{"formula": "indium gallium zinc oxide InGaZnO₄", "sg": "#10", "case": "tin–fluorine defect pair (Sn_Ga–Fᵢ), Ga and Zn ordered in rows, charge +1, spin 1/2, about Cs symmetry, nucleus: Ga with 5 O at 1.90 to 2.01 Å, 2.01 Å from the atom with the most spin", "xc": "PBEsol on HSE06 geometries", "remark": "the sign means little, as η is near 1", "quadrupole coupling eQVzz/h of ⁶⁹Ga [MHz]": 9.54}
{"formula": "amorphous SiO₂ with a surface OH concentration of 4.1 per nm²", "case": "reaction O-H* + SiMe2(NMe2)2 → O-SiMe(NMe2)2* + CH4 (first ligand exchange), lateral cell area of 1.45 nm²", "xc": "r2SCAN+rVV10", "remark": "not checked against measurements; one patch of a glass that a learned potential made", "adsorption energy before reaction (negative if bound) [eV]": -1.16, "reaction energy (from the separated reactants to the separated products) [eV]": -2.22}